* Ba2HgB2O6 (R-3m), at 4 GPa: PBE (V − V<sub>0</sub>)/V<sub>0</sub> -4.936 %
* HgZnSe<sub>2</sub> (R3m, No. 160): r²SCAN+rVV10 (remark: doubtful: it includes the strain energy of another functional's geometry) E − E(P-3m1) -124.4 meV per atom
* Fe<sub>2</sub>CoNiB<sub>2</sub> (Fmm2, No. 42), +1.5% isotropic strain within the (001) plane: LDA (remark: doubtful) magnetic moment per atom 0.6 Bohr magnetons per atom
* HfWO5 (Pm), +2.25% uniaxial strain along [100], other dimensions held: PBE avg. NN distance r<sub>NN</sub> 1.906 Å, minimum distance from Hf to its nearest neighbors 1.972 Å, maximum first-shell bond length around hafnium 2.244 Å
* Ba<sub>2</sub>H<sub>6</sub>CoO<sub>6</sub> (P2<sub>1</sub>/c, No. 14), +3.6% isotropic strain within the (010) plane: PBE magnetic moment per atom 0.2 Bohr magnetons per atom
* Si<sub>6</sub>C<sub>5</sub> (C2/m, No. 12): PBEsol mean distance d<sub>avg</sub> of the 5 nearest atoms from the Si site 2.041 Å
* MgZnAl<sub>4</sub>O<sub>8</sub> (F-43m, No. 216), +3.6% isotropic strain within the (001) plane: PBE computed electronic band gap 4.0 eV
* Pt<sub>3</sub>In<sub>5</sub>Al (P3m1, No. 156), uniaxial [0001] strain of -0.5%: PBEsol mean ε<sub>trans</sub> 0.174 %
* HfWGa6 (C2/m): LDA near-Fermi-level density of states (DOS, window half-width ≈ 0.2 eV) 0.379 states/eV per atom
* CdSeO3 (Pnma), +0.8% biaxial strain in the (010) plane: PBE strain energy per atom 0.577 meV per atom, mean in-plane stress σ<sub>∥</sub> (positive = tensile) 0.780 GPa
* Al<sub>4</sub>PAs<sub>3</sub> (Pmm2, No. 25), -1.6% isotropic strain within the (001) plane: PBEsol directionally averaged hole effective mass (harmonic mean) 0.392 m₀, strain energy per atom 4.189 meV per atom, mean in-plane stress σ<sub>∥</sub> (positive = tensile) -1.889 GPa
* wurtzite ZnSe: MACE-MPA-0+D3(BJ) (machine-learned potential) Hill shear modulus 26.15 GPa, Young's modulus E in the Hill approximation 69.37 GPa, elastic stiffness constant C<sub>11</sub> 101.3 GPa, elastic stiffness constant C<sub>12</sub> 54.55 GPa, elastic stiffness constant C<sub>13</sub> 40.05 GPa, elastic stiffness constant C<sub>33</sub> 128.3 GPa; vs experiment: ZnSe (F-43m): shear modulus 29.1 GPa, Young's modulus 70.3 GPa (polycrystal, CVD material)
* TiCoIrAl (Pmmm, No. 47), +2% isotropic strain within the (010) plane: PBE maximum first-shell bond length around aluminum 2.871 Å, lattice strain Δd/d<sub>0</sub> of the (010) planes -1.878 %
* InCuO (Cmme, No. 67): PBEsol near-Fermi-level density of states (DOS, window half-width ≈ 0.4 eV) 0.165 states/eV per atom
* MoSeTe, sheet: r²SCAN vacuum work function 4.7 eV
* FeS (Pnma): LDA (VWN) (remark: doubtful: it includes the strain energy of another functional's geometry) E − E(P63/mmc) -58.07 meV per atom